DFT results

compound; space group; system; method; remark; orbital MR (B ⊥ I, Bλ = 100 T nm, three-axis average) [%]; orbital MR (B ⊥ I, Bλ = 1000 T nm, three-axis average) [%]; relative resistivity change from orbital motion in a longitudinal magnetic field, averaged over three axes at Bℓ = 100 T nm [%]; relative resistivity change from orbital motion in a longitudinal magnetic field, averaged over three axes at Bℓ = 1000 T nm [%]
LaRh2Ge2; I4/mmm; r2SCAN structure; PBEsol + Boltzmann transport with a constant mean free path; not checked against measurements; 0.76; 25; 0.29; 12